Simulation summary

Calculations on v_Ga^{0} (site 3 of 4) in trigonal ordered GaSe0.75S0.25 (space group P3m1) (32-atom supercell, referenced to the pure elements) with DFT-LDA (remark: doubtful: it includes the strain energy of another functional's geometry) yield a ΔE_f of 2.7 eV.
With revPBE, we obtain for a neutral Zr interstitial in HfZr3Au6In6 (space group Fmm2) (32-atom cell, from the pure elements) (remark: doubtful: it includes the strain energy of another functional's geometry) a ΔE_f of 2.0 eV.
With MACE-MPA-0 (machine-learned potential), we obtain for v_In^{0} in CuAu-I In0.5Al0.5As (32-atom supercell at -2.4% equibiaxial strain parallel to (001), pure elements as reservoirs) a ΔE_f of 1.8 eV.
With PET-OMat-S (machine-learned potential), we obtain for v_Ir^{0} in L12 Ir3Ta (space group Pm-3m) (32-atom simulation cell, Ir-rich chemical potentials) a ΔE_f of 3.1 eV.
Calculations on v_O^{0} in rhombohedral AlScO3 (space group R-3) (40-atom supercell, referenced to the pure elements) with DFT (PBEsol) (remark: doubtful: it includes the strain energy of another functional's geometry) yield a ΔE_f of 6.7 eV.
With PET-OMAD-S (machine-learned potential), we obtain for a neutral Si vacancy (site 3 of 3) in TaSi3C4 (space group Cm) (24-atom cell, from the pure elements) (remark: doubtful: a label or description may not fit the structure that was computed) a ΔE_f of 1.4 eV.
With DFT (r2SCAN), we obtain for v_O^{0} (next to 1 Ta and 2 W) in orthorhombic WTaO4 (space group Cmmm) (24-atom supercell, referenced to the pure elements) a ΔE_f of 4.6 eV.
Calculations on v_Au^{0} in rhombohedral AuPd (space group R-3m) (Au-rich limit, 32-atom supercell under +1% (0001) biaxial strain ({111} of the parent cubic lattice)) with SevenNet-l3i5 (machine-learned potential) yield a ΔE_f of 0.8 eV.
Calculations on a neutral Ni vacancy (next to 6 Al, 2 Co, 4 Ni and 2 Ti) in TiCoNi2Al2 (space group Amm2) (24-atom cell, from the pure elements) with DFT (PBE) (remark: doubtful: it includes the strain energy of another functional's geometry) yield a ΔE_f of 1.1 eV.
With DFT (PBE), we obtain for a neutral N interstitial in marcasite-type RuSb2 (space group Pnnm) (24-atom cell, Ru-rich) a ΔE_f of 2.8 eV.
Calculations on v_B^{0} (site 2 of 2) in monoclinic Al3GaB2As6 (space group Cm) (36-atom supercell, referenced to the pure elements) with DFT (PBE) yield a ΔE_f of 1.1 eV.
Calculations on N_Ga^{0} in GaN (36-atom simulation cell, Ga-rich chemical potentials) with WC (remark: doubtful: it includes the strain energy of another functional's geometry) yield a ΔE_f of 8.7 eV.
With PET-OMAD-S (machine-learned potential), we obtain for v_Ta^{0} in trigonal MoTaSSe3 (space group P3m1) (24-atom supercell, referenced to the pure elements) (remark: doubtful: it includes the strain energy of another functional's geometry) a ΔE_f of 4.2 eV.
Calculations on v_O^{0} (site 1 of 2) in tetragonal Cu4O3 (space group I4_1/amd) (28-atom simulation cell, Cu-rich chemical potentials) with DFT (PBE) yield a ΔE_f of 0.8 eV.
With DFT (r2SCAN), we obtain for a neutral Ga vacancy in Ga2InP2As (space group Cm) (30-atom cell, from the pure elements) (remark: doubtful: it includes the strain energy of another functional's geometry) a ΔE_f of 4.4 eV.
With DFT (PBE), we obtain for v_Ga^{0} in a sheet of GaSe (64-atom simulation cell, Ga-rich chemical potentials) a ΔE_f of 2.6 eV.
With DFT (r2SCAN), we obtain for a neutral C-on-Si antisite (next to 1 C) in Si7C (space group P-43m) (32-atom cell, Si-rich) (remark: doubtful: it includes the strain energy of another functional's geometry) a ΔE_f of 0.9 eV.
Calculations on v_Ta^{0} in trigonal NbTaCN (space group P3m1) (36-atom supercell, referenced to the pure elements) with DFT (PBEsol) yield a ΔE_f of 2.6 eV.
With PBEsol+D3(BJ), we obtain for v_C^{0} (next to 4 Si) in hexagonal PbSi2C3 (space group P6_3mc) (36-atom supercell, referenced to the pure elements) (remark: doubtful: it includes the strain energy of another functional's geometry) a ΔE_f of 3.5 eV.
Calculations on O_i^{0} in monoclinic ordered Mg0.25Zn0.75O (space group Pm) (32-atom supercell, referenced to the pure elements) with DFT (PBEsol) yield a ΔE_f of 1.3 eV.
With DFT (PBE), we obtain for v_O^{0} in tetragonal SiO2 (space group I4/mcm) (24-atom simulation cell, Si-rich chemical potentials) (remark: doubtful: it includes the strain energy of another functional's geometry) a ΔE_f of 1.7 eV.
With DFT-LDA, we obtain for As_Al^{0} in monoclinic AlGa2As3 (space group Cm) (30-atom supercell, referenced to the pure elements) (remark: doubtful: it includes the strain energy of another functional's geometry) a ΔE_f of 2.2 eV.
With DFT-LDA, we obtain for v_Ta^{0} in monoclinic ordered Ta0.5Nb0.5Ru3 (space group C2/m) (32-atom supercell, referenced to the pure elements) a ΔE_f of 4.1 eV.
With PET-MAD-S 1.6 (machine-learned potential), we obtain for a neutral B interstitial in RuCuAl4 (space group P4/mmm) (24-atom cell, from the pure elements) a ΔE_f of -0.1 eV.
Calculations on v_Sn^{0} in rhombohedral SnSb2S2Te2 (space group R3m) (28-atom supercell, referenced to the pure elements) with PET-MAD-S 1.6 (machine-learned potential) (remark: doubtful: it includes the strain energy of another functional's geometry) yield a ΔE_f of 1.4 eV.
Calculations on Mn_Zr^{0} (13-fold site) in trigonal MnZr6Te2 (space group P31m) (27-atom supercell, referenced to the pure elements) with MACE-MPA-0 (machine-learned potential) yield a ΔE_f of 1.3 eV.
Calculations on v_O^{0} in Zn2SiO4-II (28-atom supercell, referenced to the pure elements) with DFT (PBE) (remark: doubtful: it includes the strain energy of another functional's geometry) yield a ΔE_f of 4.6 eV.
With PET-OMat-S (machine-learned potential), we obtain for Ti_Ta^{0} (site 1 of 2) in orthorhombic TiTa3C4 (space group Pmmm) (32-atom supercell, referenced to the pure elements) a ΔE_f of -0.7 eV.
Calculations on Co_Ni^{0} in tetragonal NiCoSi4 (space group P4/mmm) (24-atom supercell, referenced to the pure elements) with MACE-MPA-0 (machine-learned potential) yield a ΔE_f of -0.4 eV.
With MACE-MPA-0 (machine-learned potential), we obtain for a neutral B-on-Te antisite in a sheet of B2S2Te (35-atom cell, from the pure elements) a ΔE_f of -1.7 eV.
With MACE-MPA-0+D3(BJ) (machine-learned potential), we obtain for S_i^{0} in monoclinic Cd5S2SeTe2 (space group Cm) (30-atom supercell, referenced to the pure elements) a ΔE_f of 0.8 eV.
With DFT (PBE), we obtain for Al_In^{0} (site 2 of 2) in triclinic Al2InSb3 (space group P1) (24-atom supercell, referenced to the pure elements) a ΔE_f of -0.1 eV.